Computed values

Compound & Symmetry & Case & Method & Result \\
\hline
GaS & R-3m & Ca substituting for Ga, 1 in 14 & r2SCAN+D3(BJ) & lattice constant a 3.647 Å; lattice constant c 24.21 Å; mean distance from the doped site to its 4 nearest neighbours 2.633 Å; change in volume per atom 7.663 % \\
Al4NPAs2 & Pmm2 & - & DFT-r2SCAN & lattice constant a 3.743 Å; lattice constant b 7.580 Å; lattice constant c 5.214 Å \\